Computed values

According to PBEsol, δ′-niobium(III) nitride [P63/mmc] ((11-20) biaxial strain, ε = +1%) (remark: without LO-TO splitting) has a highest zone-center phonon of 644 cm-1.

At the LMBJ level, tetragonal Cd2ZnSe2Te [I-4m2] shows a hole mass (harmonic mean over directions) of 0.379 m_e.

According to HSE06, tetragonal ScInGa2N4 [I-4] (fixed YInGa2N4 cell) has a calculated smallest direct gap of 2.785 eV.

According to PBEsol, NiAs-type TiSe [P63/mmc] (+2% biaxial strain in the (11-20) plane) (remark: doubtful) has a mean Fermi velocity of 2.450 10⁵ m/s.

According to PBEsol, monoclinic AlInSi2O7 [C2] (remark: doubtful) has a hole mass (harmonic mean over directions) of 1.565 m_e.

At the vdW-DF2 level, monoclinic Hf2ZrSe4S2 [Cm] (remark: doubtful: it includes the strain energy of another functional's geometry) shows a formation energy of -1.5 eV/atom.

At the LDA level, monoclinic CsAlTe2 [C2/c] shows an electron effective mass of 0.74 m_e.

At the HSE06 level, orthorhombic TiW2C2 [Immm] shows a density of states within about 0.2 eV of the Fermi level of 0.315 states/eV per atom, a shear modulus (Hill average) of 161.1 GPa, a Young's modulus (Hill average) of 404.6 GPa, a Poisson's ratio (Hill average) of 0.256, a longitudinal speed of sound in a polycrystal of 6.241 km/s and a transverse speed of sound in a polycrystal of 3.575 km/s.